First-principles data

formula	case	functional	remark	result
W(110) (clean surface)	reaction Hf(NMe2)4 → C8H23HfN4* + H* (by C-H scission; Hf(NMe2)4 = tetrakis(dimethylamido)hafnium) at a full inhibitor layer of (dimethylamino)dimethyl(3,3,3-trifluoropropyl)silane (bound by SiMe2(C2H4CF3)(NMe2) → SiC6H13NF3* + CH3*; 1.3 per nm²), less one molecule per cell,, surface cell area 1.48 nm², p = 10 Pa	transition-state theory on r²SCAN+rVV10	not checked against measurements; with estimated vibrations	Arrhenius activation energy for reaction from the adsorbed state (250 °C) 0.38 eV; log10 of the first-order pre-exponential factor for reaction of the adsorbed species in s⁻¹ at 250 °C 13.1; common logarithm of the forward reaction rate coefficient (per second, from the adsorbed state) at 250 °C 9.4; log10(k_rev/s⁻¹) at 250 °C 0.3; log10 of the fraction of impinging molecules that react at 250 °C 0.0
Cu(111) (clean surface)	reaction [C5H7O2]* + Ru(tmm)(CO)3 → [C5H7O2]Ru(tmm)(CO)2* + CO (Ru(tmm)(CO)3 = tricarbonyl(trimethylenemethane)ruthenium) at a full inhibitor layer of acetylacetone (enol) (bound by Hacac → C5H7O2* + ½ H2; 2.7 per nm²), surface cell area 1.48 nm², p = 10 Pa	transition-state theory on rev-vdW-DF2//r²SCAN+rVV10	not checked against measurements; from a constrained structure, not a true saddle; the final products' energy is unknown; with estimated vibrations	lg(r_net / s⁻¹) per site, competing pathways excluded, T = 150 °C -22.1; lg(r_net / s⁻¹) per site, competing pathways excluded, T = 250 °C -18.1; lg(r_net / s⁻¹) per site, competing pathways excluded, T = 350 °C -15.3